First-principles data

Task: estimate the HSE06 result for a Si dangling bond (backed by three O) with added Cl near the interface of SiO2 on Si(001) (3.1 angstroms inside the SiO₂ (amorphous) from interface 1) (remark: one site in one model; shallow levels aren't counted; a lower structure may be missing).
Answer: single stable charge state over the full range of EF in the Si gap 0.00 e